DFT results

With PBE0, we obtain for ZrCl$_{3}$ (#59) a formation enthalpy of -1.96 eV/atom. In the lab, ZrCl3 (phase not stated) shows a formation enthalpy of -171 kcal/mol (298 K).

Calculations on AuBaO$_{2}$Br (#40) with r2SCAN+rVV10 yield a theoretical band-gap energy of 1.44 eV.

Calculations on VMnLiI$_{6}$ (#149) with r2SCAN+U+rVV10 yield a mean atomic volume of 33.0 A^3/atom.

Calculations on 1T-ZrS$_{2}$ (#164) with r2SCAN+rVV10 yield a ρ of 3.76 g cm⁻³ and a cohesive energy of 5.84 eV/atom. In experiments on ZrS2 (P-3m1), the density is 3.87 g/cm³ (hexagonal) and the cohesive energy is 5.98 eV per atom (heats of formation).

With DFT (PBE), we obtain for CsK4CuO3 (P4/mmm) a formation enthalpy of -1.01 eV/atom.

With r2SCAN with spin-orbit coupling in second variation, we obtain for RuKF$_{6}$ (#166) a r2SCAN magnetic anisotropy constant K of -0.55 MJ/m³, an E$_{MCA}$ per magnetic atom from r2SCAN of -0.394 meV and an orbital moment m$_{L}$ of the most magnetic atom calculated with r²SCAN of -0.032 Bohr magnetons.

Calculations on Ba2MgP2 (Cmc21) with LAK yield a mean atomic volume of 31.2 A^3/atom.

Calculations on BiSr$_{2}$ (#139) (element: F) with DFT (r2SCAN) yield an avg. E$_{bind}$ of interstitial F of 6.33 eV/atom, a volumetric swelling on fluorine uptake of 5.6 %, an energy above the convex hull of competing phases when fully loaded with fluorine of -10 meV per atom, an average binding energy of inserted F of 6.33 eV and an unsigned volume change on fluorine uptake, per atom taken up of 6.6 Å3.

With DFT (r2SCAN), we obtain for TaULiO$_{6}$ (#149) a mean atomic volume of 13.4 A^3/atom.

Calculations on NH$_{4}$VCl$_{3}$ (#215) with r2SCAN+rVV10 yield a mean atomic volume of 13.4 A^3/atom.

Calculations on MnPtBe (P-62m) with a learned potential, which relaxed it where DFT didn't yield a volume after relaxation with a machine-learning potential only of 12.57 A^3/atom, a MLIP formation energy of the MLIP-relaxed structure of -0.527 eV/atom and a ML-predicted energy above hull at the ML-relaxed geometry of 9 meV per atom.

With DFT (r2SCAN), we obtain for CaNp2B6 (P6/mmm) a largest site-resolved magnetic moment of 3.07 Bohr magnetons, a magnetisation μ$_{0M}$ of 0.77 T, a modulus of the electron spin polarization P(E$_{F}$) of 16 % and an energy change from FM to the most stable non-FM ordering of 38 meV per magnetic atom.

With DFT (r2SCAN), we obtain for In$_{4}$Pt$_{5}$Th$_{2}$ (#139) a ρ of 13.15 g cm⁻³, an energy relative to competing phases of 172 meV per atom, a cohesive energy of 5.32 eV/atom and a N(E$_{F}$) of 0.38 per eV per atom.

With DFT (r2SCAN), we obtain for Pt$_{3}$MnNdB (#191) a formation enthalpy of -0.83 eV/atom.

With r2SCANh, we obtain for CsKMnFe4O9 (Cmcm) a formation enthalpy of -1.86 eV/atom.

Calculations on MoSnF$_{5}$ (#15) with r2SCAN+U yield a largest altermagnetic band splitting of 0.25 eV, a mean altermagnetic spin-splitting energy ⟨ΔE⟩ of 0.050 eV and an energy gain of the most stable altermagnetic configuration over the lowest non-altermagnetic one of -0.1 meV per magnetic atom.

With a learned potential, harmonic, on a structure that the potential relaxed and DFT didn't, we obtain for Ti3N4 (C2/m) a wavenumber of the lowest-lying q = 0 optical phonon computed with an ML potential (negative for an unstable mode) of 136 1/cm, a highest Γ-point phonon frequency without LO-TO splitting (machine-learning potential) of 790 1/cm, a lowest vibrational wavenumber among modes that double the unit cell (machine-learned force field, negative when imaginary) of 89 1/cm, a frequency of the most unstable phonon mode with a machine-learned interatomic potential (negative, or 0 if all modes are stable) of 0 1/cm, a highest phonon frequency from a machine-learned interatomic potential of 825 1/cm and a MLIP-predicted mean phonon wavenumber of 424 1/cm.

With DFT (r2SCAN), we obtain for AlFe (#221) (spin polarisation off) a total magnetic moment per atom of 0.00 Bohr magnetons per atom.

Calculations on PbGeS3 (P21/c) with DFT (PBE) yield a theoretical band-gap energy of 1.97 eV. Experiment gives it a band gap of 2.4 eV (monoclinic).

Calculations on BeNi$_{2}$H (#119) with DFT (PBE) yield a mean atomic volume of 8.0 A^3/atom.

With DFT (r2SCAN), we obtain for ordered VSe$_{0.25}$S$_{0.75}$ (#187) a largest site-resolved magnetic moment of 2.26 Bohr magnetons and a magnetisation μ$_{0M}$ of 0.00 T.

With r2SCAN fit to orders, Monte Carlo, we obtain for Ni$_{3}$Se$_{2}$S (#194) (transition: Néel) a Néel temperature from energy mapping of 958 K.

With r2SCAN+U, we obtain for Na2Fe7F18 (P1) a total magnetic moment per atom of 0.22 Bohr magnetons per atom.

Calculations on MgMnCl4 (P2/c) with r2SCAN+U yield a mean atomic volume of 23.8 A^3/atom.

With DFT (PBE), we obtain for UHfTc2 (Fm-3m) a total magnetic moment per atom of 0.34 Bohr magnetons per atom.

With DFT (r2SCAN), we obtain for AlScCO (#166) a ρ of 3.58 g cm⁻³, an energy relative to competing phases of 15 meV per atom and a cohesive energy of 6.43 eV/atom.

Calculations on Li$_{6}$SiS$_{4}$I$_{2}$ (#1) (species: SiI4 SiS2) with DFT (r2SCAN) yield an energy to give off solid SiI4 of 2.94 eV per formula unit of SiI₄, a relative mass loss Δm/m$_{0}$ for the first SiI$_{4}$ release step of 59.3 %, an energy to give off solid SiS2 of 0.76 eV per formula unit of SiS₂ and a relative mass loss Δm/m$_{0}$ for the first SiS$_{2}$ release step of 20.4 %.

With hybrid DFT (HSE06), we obtain for Ti$_{2}$GeO$_{6}$ (#5) a theoretical band-gap energy of 5.58 eV.

Calculations on Be2SiC2 (Pnma) with a learned potential, on a structure that the potential relaxed and DFT didn't yield an equilibrium volume V$_{0}$ from ML force field relaxation only (no DFT relaxation) of 8.26 A^3/atom, a formation energy from a machine-learning potential on its own relaxed structure without DFT relaxation of -0.222 eV/atom and a machine-learned force field energy above the hull of competing phases (MLFF-optimised geometry, not optimised by DFT) of 132 meV per atom.

Calculations on K2BeF4 (Fddd) with DFT (r2SCAN) yield a ρ of 2.42 g cm⁻³ and a cohesive energy of 4.56 eV/atom.

With DFT (r2SCAN), we obtain for Al$_{2}$Ir$_{3}$Sc (#164) an incompressibility of 223 GPa.

Calculations on orthorhombic PdSi with DFT (r2SCAN) yield a formation enthalpy of -0.51 eV/atom. Measurements on PdSi (Pnma) find a formation enthalpy of -57.8 kJ/mol, or -0.3 eV/atom.